With r2SCAN, we obtain for a (010)-oriented PbTi2O5 surface (Pmmn) (terminated by O over Ti, O and PbO, from the bulk band edges) an ionization potential (IP) of 6.25 eV.